HSE06 hybrid DFT predicts that a pair made of substitutional selenium on the arsenic site and a vacancy on the gallium sublattice in zinc-blende GaAs (#216) (charge 0, spin 1, about Cs symmetry, nucleus: As with 4 Ga at 2.45 to 2.47 Å, 4.06 Å from the atom with the most spin, mean of 2 alike) (remark: the ground state is unsure; the isotropic part lacks core polarization; in a test radical the isotropic part was over 25% off the all-electron value) has an arsenic-75 hyperfine tensor eigenvalue with the smallest absolute value of -0.30 MHz, a ⁷⁵As principal hyperfine coupling constant of intermediate magnitude of -0.64 MHz and a ⁷⁵As principal hyperfine coupling constant of largest magnitude of 24.2 MHz.